formula; case; functional; remark; principal ²⁷Al hyperfine coupling of smallest magnitude [MHz]; intermediate-magnitude principal value of the ²⁷Al hyperfine tensor [MHz]; principal ²⁷Al hyperfine coupling of largest magnitude [MHz]
aluminum nitride; complex of a C substitutional on N and a S substitutional on N (C(N)–S(N)), charge +1, spin 1/2, about Cs symmetry, nucleus: Al with 2 N at 1.84 Å, 1 C at 1.94 Å and 1 S at 2.30 Å, 1.94 Å from the atom with the most spin; HSE06 hybrid DFT; the isotropic part lacks core polarization; 28.9; 30.3; 57.2